Q: What does HSE give for NaBaSrO6I (space group F-43m) (remark: doubtful: the cell and its end members may not have kept one structure)?
A: The mixing energy relative to NaBa2O6I and NaSr2O6I in the Fm-3m structure is 6.582 meV atom⁻¹.